{"compound": "CaHfAg2Sn4 intermetallic", "space_group": "P4/mmm", "system": "under uniaxial strain of -1.5% in the [110] direction, other dimensions fixed", "method": "PBEsol", "mean density of states in a window of roughly ±0.2 eV centred on E_F [states/eV per atom]": 0.416, "elastic strain energy [meV per atom]": 2.129, "uniaxial tensile stress (negative in compression) [GPa]": -1.951}
{"compound": "NbMoV2S8 (niobium molybdenum vanadium sulfide)", "space_group": "Pmmm", "method": "PBE", "remark": "doubtful", "total magnetic moment per atom [μ_B/atom]": 0.11}